Computed values

amorphous HfO2 surface bearing 6.7 OH groups per nm², reaction Hf(NEtMe)4 → HfC12H32N4(H)* (in which the surface's O-H bond parts, with what it took from the surface in brackets; Hf(NEtMe)4 = tetrakis(ethylmethylamido)hafnium) at a full inhibitor layer of butanethiol (bound by BuSH + OH* → C4H9S* + H2O; 3.3 per nm²), 1.19 nm² cell | optB88-vdW//r²SCAN+rVV10 (remark: not checked against measurements; from a constrained structure, not a true saddle; one patch of a glass that a learned potential made; the top may be a constrained point on the way into the layer) | transition-state energy referenced to the reactants at infinite separation -0.57 eV | change in transition-state energy on inhibition, inhibited minus uninhibited, most favourable site on each surface 1.16 eV